SiH2(NEt2)2 adsorbed on bare α-Al2O3(0001), coverage 0.73 per nm², intact by rev-vdW-DF2//r2SCAN+rVV10 (remark: not checked against measurements; partly dissociated, with a bond stretched by over 18%) → E$_{ads}$ (negative for stable adsorption) -3.05 eV
α-quartz SiO$_{2}$(0001) (9.7 geminal silanols per nm²) with adsorbed OH, 0.70 intact molecules per nm² by RPBE-D3//r2SCAN+rVV10 (remark: the same calculation in r2SCAN+rVV10 missed its lab check) → E$_{ads}$ (negative for stable adsorption) -0.28 eV